First-principles data

DFT (PBE) predicts that Ca2HfZrTe6 [P21/c] has a volume of 31 Å³ per atom. DFT (PBEsol) predicts that MgCd2Te3 [Cm] (remark: doubtful: it relaxed to a cell whose proportions differ from the given one's by over 8%) has a volume of 34 Å³ per atom.